DFT results

an atom of chlorine bound to the Si-terminated (112) face of tetragonal WSi₂ already covered with 14.5 extra silicon atoms per square nanometer (1.24 nm² cell) was studied in rev-vdW-DF2 (remark: the surface itself rearranges; the search may have missed a lower arrangement of the layer), where its Bader charge on the adsorbate (net) equals -0.74 e, its Δφ on adsorption equals 0.19 eV and its maximum harmonic vibrational wavenumber of the adsorbate equals 322 cm⁻¹. Mo(CO)₆ adsorbed on the clean Ni(111) surface (coverage 1.20 per nm², intact) was studied in r2SCAN+rVV10 (remark: at best metastable, as a reacted form is lower in r2SCAN+rVV10), where its Bader charge on the adsorbate (net, positive for electron loss) equals -0.97 e, its ΔΦ equals 0.24 eV and its magnitude of the net Hirshfeld spin moment on the adsorbate equals 0.03 Bohr magnetons. Within r2SCAN+rVV10, H₂S adsorbed on single-layer MoSe₂ without a substrate (coverage 0.66 per nm², intact) is found to have a Bader charge on the adsorbate (net, positive for electron loss) of -0.01 e and an adsorption-induced change in vacuum level, ΔE_vac of -0.04 eV. Within r2SCAN+rVV10, Hf(NEtMe)4 adsorbed on TiN(111), with a full layer of NH in the places of the next N (coverage 0.68 per nm², intact) (remark: an idealized termination) is found to have a Bader charge on the adsorbate (net, positive for electron loss) of 0.00 e and a ΔΦ of 0.03 eV. WF6 adsorbed on bare C54-TiSi2(001) (coverage 0.64 per nm², intact) was studied in r2SCAN+rVV10 (remark: the thin slab distorts; the surface is metastable, as it has a lower form; at best metastable, as a reacted form is lower in r2SCAN+rVV10), where its Bader charge on the adsorbate (net, positive for electron loss) equals -1.86 e and its ΔΦ equals 1.34 eV. atomic Al adsorbed on Al/Ni-terminated NiAl(110) precovered with 12.8 Al per nm² (0.94 nm² cell) was studied in rev-vdW-DF2, where its Bader charge on the adsorbate (net) equals -0.01 e, its Δφ on adsorption equals -0.22 eV and its maximum harmonic vibrational wavenumber of the adsorbate equals 264 cm⁻¹. SiIOH bound to the silicon-terminated (101̄1) face of hexagonal-phase MoSi₂ was studied in rev-vdW-DF2, where its Bader charge on the adsorbate (net) equals -0.50 e, its ΔΦ_ads at an area of 1.07 nm² per adsorbate equals -0.25 eV and its maximum harmonic vibrational wavenumber of the adsorbate equals 3508 cm⁻¹. ZrCl4 adsorbed on bare AlN(10-10) (coverage 1.08 per nm², intact) was studied in r2SCAN+rVV10, where its Bader charge on the adsorbate (net, positive for electron loss) equals -0.78 e and its adsorption-induced change in vacuum level, ΔE_vac equals 0.26 eV. Ru(cyclo[CCHCHCHCHCH])(chd) adsorbed on Ru(0001) (chd: 1,3-cyclohexadiene) was studied in rev-vdW-DF2, where its Bader charge on the adsorbate (net) equals -0.30 e, its ΔΦ_ads at an area of 1.59 nm² per adsorbate equals -1.00 eV and its maximum harmonic vibrational wavenumber of the adsorbate equals 3088 cm⁻¹. SiClN(CH₃)₂ adsorbed at the Ru/Si-terminated (110) face of CsCl-type RuSi was studied in rev-vdW-DF2, where its Bader charge on the adsorbate (net) equals 0.02 e, its ΔΦ_ads at an area of 0.97 nm² per adsorbate equals -0.65 eV and its maximum harmonic vibrational wavenumber of the adsorbate equals 3026 cm⁻¹. Within rev-vdW-DF2, CH3C(C)CH2 adsorbed on Mo/N-terminated β-Mo2N(001) is found to have a Bader charge on the adsorbate (net) of -1.07 e, a ΔΦ_ads at an area of 1.08 nm² per adsorbate of -0.36 eV and a maximum harmonic vibrational wavenumber of the adsorbate of 3106 cm⁻¹. Within r2SCAN+rVV10, B₂H₆ adsorbed on the clean Cu(111) surface (coverage 1.14 per nm², intact) is found to have a Bader charge on the adsorbate (net, positive for electron loss) of -0.02 e and a ΔΦ of -0.44 eV. phenol adsorbed on a free monolayer of MoS2 (coverage 0.72 per nm², intact) was studied in r2SCAN+rVV10, where its Bader charge on the adsorbate (net, positive for electron loss) equals 0.04 e and its adsorption-induced change in vacuum level, ΔE_vac equals -0.11 eV. the ZnEt2/W(110) adsorption system with no coadsorbates (coverage 0.88 per nm², intact) was studied in r2SCAN+rVV10 (remark: at best metastable, as a reacted form is lower in r2SCAN+rVV10), where its Bader charge on the adsorbate (net, positive for electron loss) equals -0.39 e and its ΔΦ equals -0.59 eV. WF₆ on hydroxylated wurtzite ZnO(0001) (5.6 bridging OH/nm²) (coverage 0.92 per nm², intact) was studied in r2SCAN+rVV10 (remark: the slab has an unscreened polarization field; a bond of the surface opens), where its Bader charge on the adsorbate (net, positive for electron loss) equals -0.67 e and its adsorption-induced change in vacuum level, ΔE_vac equals 2.64 eV. Within r2SCAN+rVV10, 2-butyne adsorbed on hydroxylated α-Al2O3(0001), with 15.3 bridging OH per nm² (coverage 0.73 per nm², intact) is found to have a Bader charge on the adsorbate (net, positive for electron loss) of 0.02 e and an adsorption-induced change in vacuum level, ΔE_vac of 0.01 eV. Within r2SCAN+rVV10, B(OiPr)3 adsorbed on α-cristobalite SiO2(101) with 4.9 single silanols per nm² (coverage 0.61 per nm², intact) is found to have a Bader charge on the adsorbate (net, positive for electron loss) of 0.06 e and an adsorption-induced change in vacuum level, ΔE_vac of -0.61 eV. ZrCl4 adsorbed on hydroxylated β-Ga2O3(010), with 5.8 terminal OH and 5.8 bridging OH per nm² (coverage 0.73 per nm², intact) was studied in r2SCAN+rVV10 (remark: partly dissociated, with a bond stretched by over 18%; at best metastable, as a reacted form is lower in r2SCAN+rVV10), where its Bader charge on the adsorbate (net, positive for electron loss) equals -0.05 e and its adsorption-induced change in vacuum level, ΔE_vac equals 1.15 eV. Within rev-vdW-DF2, cyclo[C(C)CHCHCHCH]* on Rh(211) is found to have a Bader charge on the adsorbate (net) of -0.44 e, a ΔΦ_ads at an area of 1.07 nm² per adsorbate of -0.62 eV and a maximum harmonic vibrational wavenumber of the adsorbate of 3131 cm⁻¹. Al(Me-amd)I adsorbed on Al/Sc-terminated Al3Sc(111) (Me-amd: N,N'-dimethylacetamidinate) was studied in rev-vdW-DF2, where its Bader charge on the adsorbate (net) equals -0.26 e, its ΔΦ_ads at an area of 1.16 nm² per adsorbate equals -0.73 eV and its maximum harmonic vibrational wavenumber of the adsorbate equals 3054 cm⁻¹. CHCHCCCH adsorbed on Si-terminated IrSi(011) (axes b < a < c) was studied in rev-vdW-DF2, where its Bader charge on the adsorbate (net) equals -1.62 e, its ΔΦ_ads at an area of 1.57 nm² per adsorbate equals -0.21 eV and its maximum harmonic vibrational wavenumber of the adsorbate equals 3079 cm⁻¹. MeOH adsorbed on amorphous HfO2 with 6.7 OH per nm² (coverage 0.84 per nm², intact) was studied in r2SCAN+rVV10 (remark: one small patch, and a learned potential made the glass), where its Bader charge on the adsorbate (net, positive for electron loss) equals 0.00 e and its adsorption-induced change in vacuum level, ΔE_vac equals -0.28 eV. SiCl₄ adsorbed on the hydroxylated bixbyite In₂O₃ (111) surface (3.4 bridging OH nm⁻²) (coverage 0.56 per nm², intact) was studied in r2SCAN+rVV10 (remark: partly dissociated, with a bond stretched by over 18%; at best metastable, as a reacted form is lower in r2SCAN+rVV10; a bond of the surface opens), where its Bader charge on the adsorbate (net, positive for electron loss) equals 0.09 e and its adsorption-induced change in vacuum level, ΔE_vac equals 0.97 eV. HfCl₄ adsorbed on Co(0001) bearing a monolayer H overlayer in fcc hollows (coverage 1.19 per nm², intact) was studied in r2SCAN+rVV10, where its Bader charge on the adsorbate (net, positive for electron loss) equals -0.02 e, its ΔΦ equals 0.01 eV and its magnitude of the net Hirshfeld spin moment on the adsorbate equals 0.00 Bohr magnetons.